[SevenNet-l3i5 (machine-learned potential)] KZrSbO5 (C2/c): lowest q = 0 optical phonon frequency ν_opt (minus sign if imaginary) = 62.47 1/cm
[HSE06] YMo₅ (P4/mmm): computed VBM–CBM gap = 0.00 eV
[PET-OMat-S (machine-learned potential)] K₂InBiBr₆ (R3): bulk modulus B0 = 13 GPa
[PET-OMAD-S (machine-learned potential)] In4PAsSb2 (R3m): lowest q = 0 optical phonon frequency ν_opt (minus sign if imaginary) = 27.88 1/cm
[r²SCAN] Ba₂BiNbO₆ (R3̄), (0001) in-plane biaxial strain of +2%: energy relative to the unstrained structure = 9.047 meV per atom, average of the two in-plane principal stresses (tension taken as positive) = 4.547 GPa
[r²SCAN+rVV10] SrCoS₂O₈ (C2/m): magnetic moment per atom = 0.25 Bohr magnetons per atom
[PBEsol] ZnIn₂SSe₃ (P1): conduction-band effective mass = 0.12 m₀
[rev-vdW-DF2] Ba2TlInSb2 (Cm) (remark: doubtful): conduction-band effective mass = 0.43 m₀
[LDA] Cd₃SeTe₂ (Imm2) (remark: doubtful: it includes the strain energy of another functional's geometry): E_form = -0.39 eV/atom
[MACE-MPA-0 (machine-learned potential)] SrAg₂Cu (R3m): bulk modulus B0 = 39 GPa
[rVV10] germanium diselenide (GeSe₂) (P6₃mc), (0001) in-plane biaxial strain of -4.5%: computed VBM–CBM gap = 0.00 eV; vs expt.: unstrained GeSe2 (amorphous): optical gap 2.25 eV
[r²SCAN] KRbAg2O4 (Amm2): volume = 20.0 Å3/atom
[HSE06] Ni₃Pd (Pm3̄m), lattice parameters set to Ni₃Fe values: computed VBM–CBM gap = 0.00 eV
[HSE06] Si5GeSn4 (R3m) (remark: doubtful): computed VBM–CBM gap = 0.24 eV
[PET-MAD-S 1.6 (machine-learned potential)] MgCd₂S₂Se (I4̄m2): volume = 25.5 Å3/atom
[optPBE-vdW] ZrNbV₄ (F4̄3m): volume = 15.9 Å3/atom
[r²SCAN] AlB2-type chromium diboride, (112̄0) in-plane biaxial strain of +1.5% (remark: without LO-TO splitting): top zone-centre optical mode = 886 1/cm
[PBEsol] Mg₄RhAg (P4/mmm): lowest q = 0 optical phonon frequency ν_opt (minus sign if imaginary) = 63.99 1/cm
[MACE-MPA-0 (machine-learned potential)] WSe₄ (P4/mcc): E_form = -0.21 eV/atom
[CAM-B3LYP] LuScB2O6 (R-3), +1% uniaxial strain along [0001]: lowest q = 0 optical phonon frequency ν_opt (minus sign if imaginary) = 141.8 1/cm
[vdW-DF3-opt2] Zr₃C₂ (P3̄m1): N(E) within ~0.2 eV of EF = 0.511 states/eV per atom, VRH shear modulus G = 61.95 GPa, Hill Young's modulus EH = 163.1 GPa, elastic constant C11 = 320.0 GPa, elastic constant C12 = 96.82 GPa, elastic constant C13 = 70.32 GPa
[HSE06] Ir₂PtAl₄ (R3̄m): volume = 14.8 Å3/atom
[r²SCAN] K₂CaCl₄ (C2/m), (010) in-plane biaxial strain of +2%: largest K–ligand distance in the first coordination shell = 3.666 angstrom, strain along the (010) plane normal = -0.983 %
[SevenNet-0 (machine-learned potential)] CsTlTiCl₅Br (Imm2): bulk modulus B0 = 8 GPa
[r²SCAN] LaYCo (Immm), uniaxial strain ε = -0.8% along [100]: lowest q = 0 optical phonon frequency ν_opt (minus sign if imaginary) = 56.07 1/cm
[HSE06+D3(BJ)] ZrTe₂S₆ (C2/m), (001) in-plane biaxial strain of -3%: computed VBM–CBM gap = 1.02 eV
[PET-OMat-S (machine-learned potential)] Pt₅AlGa (P4/mmm): bulk modulus B0 = 180 GPa
[AM05] Sc₂TiN₃ (Immm): N(E) within ~0.2 eV of EF = 0.240 states/eV per atom
[r²SCAN] ScRhZn4 (F-43m), +2.4% uniaxial strain along [001] (remark: without LO-TO splitting): top zone-centre optical mode = 335 1/cm
[PBEsol] IrPSe (P2₁3): conduction-band effective mass = 0.55 m₀
[HSEsol] Zr₂CN (Pnnm): N(E) within ~0.2 eV of EF = 0.218 states/eV per atom
[PBEsol] YZr₄O₉ (P1), at a pressure of 7.5 GPa (remark: without LO-TO splitting): top zone-centre optical mode = 683 1/cm